DFT results

Cl1 I2 O1 Ta1(10-1) slab in C2/m / r²SCAN+rVV10 / surface energy per unit area: 0.14 J/m2
Na3Cd4VS8 in P-4 / r²SCAN+rVV10 / formation energy: -0.92 eV/atom
Cu2AuGe (copper gold germanide) in Pmmn / r²SCAN / formation energy: 0.05 eV/atom
ordered CoSn0.5Ge0.5 in P2_1/c / r²SCAN / computed band gap: 0.00 eV
MoMnFe in P4122 / r²SCAN / computed band gap: 0.00 eV
FeCuC (iron copper carbide) in Pm / r²SCAN / formation energy: 0.09 eV/atom
ThVC2 in P63/mmc, double counting: fixed, bands: r2scan, kelvin: 600 / r²SCAN+DMFT at 600 K with a fixed double counting / smaller of the magnetic-ion shares of the valence and conduction band edge states in DMFT, taken as 0 when no gap exists or a wide band sets it: 0.00 %
Mn6FeIr4Ga intermetallic in I-4m2 / r²SCAN / maximum local magnetic moment: 3.72 Bohr magnetons / J_s: 0.27 T / abs(P(E_F)): 21 % / energy of the lowest non-ferromagnetic order relative to the ferromagnetic state: -415 meV per magnetic atom
Ge2 N2 O1 in Cmc2_1 / HSE / computed band gap: 4.43 eV
Ni3HfO5 (nickel hafnium oxide) in Pmma / r²SCAN+U / maximum local magnetic moment: 1.65 Bohr magnetons / J_s: 0.00 T / energy of the lowest non-ferromagnetic order relative to the ferromagnetic state: -109 meV per magnetic atom
Ba2VWO6 in Fm-3m / HSE / computed band gap: 1.37 eV
O3 Rb1 Sb1 in P-31c / HSE / computed smallest valence-to-conduction band separation at the same k-point: 4.57 eV